{"compound": "a-SiO2 surface with OH coverage of 4.1 nm⁻²", "system": "etch step (*O)Si(OH)3 + H2O(g) + H2O(g) → *OH + H2O(g) + Si(OH)4(g) (H2O breaking the last Si-O back bond, with a second H2O as the proton's relay; once the site has reacted with 2 H2O), reaction site: Si, initial bonds to O: 1.61, 1.61, 1.63 and 1.65 Å, bond broken: 1.63 Å, cell area: 1.45 nm²", "method": "r2SCAN+rVV10", "remark": "this method missed its lab check on barriers; a higher saddle may lie on the way; one patch of a glass that a learned potential made; one site of one small amorphous model; the surface is metastable, as it has a lower form", "activation energy Ea with respect to the adsorbed reactant state [eV]": 1.55, "energy of the transition state with respect to the infinitely separated reactants [eV]": 0.07, "reverse barrier height measured from the adsorbed product state [eV]": 1.02, "overall energy barrier (largest increase from any state to a subsequent one, including desorption) [eV]": 2.16}